DFT results

crystal  space group  case  theory  remark  result
PdCu2Al3  P4/mmm  -0.8% biaxial strain in the (001) plane  r2SCAN  -  strain normal to the (001) plane 1.430 %
CaCuBi  P63mc  -  r2SCAN  doubtful: it relaxed to a cell whose proportions differ from the given one's by over 8%  formation energy -0.58 eV per atom
SrSi4O9  P-6c2  same cell size and shape as BaSi4O9  SevenNet-l3i5 (machine-learned potential)  -  bulk modulus 117 GPa
Li2MgSi  F-43m  -  revTPSS  doubtful: the gap is so narrow that the bands may be crossed or inverted  calculated smallest direct gap 2.117 eV
PtPdCd4  P4/mmm  -  PET-OMat-S (machine-learned potential)  without LO-TO splitting  highest zone-center phonon frequency 151 cm⁻¹
ZrPb2  Fddd  -  r2SCAN  -  volume 27.5 Å³ per atom
AuNi5  C2/m  at 16 GPa  HSE06  -  net magnetic moment 0.74 μB per atom
GdAg2In  P4/mmm  ordered, space group P4/mmm, 33% unlike pairs  HSE06  -  density of states within about 0.4 eV of the Fermi level 0.388 states/eV per atom; spin polarisation near the Fermi level 12.61 %; largest spin moment on one atom 7.145 μB